Task: estimate the GGA-PBEsol result for calcium aluminum antimonide (CaAl₂Sb₂) (R3̄m, rhombohedral).
Answer: volume per atom 28.0 A^3/atom